When Li2HgGeS2Se2 [Fmm2, #42] (-2% biaxial strain in the (001) plane) is calculated with evGW0@r2SCAN, the theoretical smallest valence-to-conduction band gap at the same k-point is 2.848 eV.
We ran HSE06+D3 on BiGaO3 [P4mm] and found that its theoretical smallest valence-to-conduction band gap at the same k-point is 3.863 eV and its harmonic average of the effective mass of holes over crystal directions is 0.646 m₀.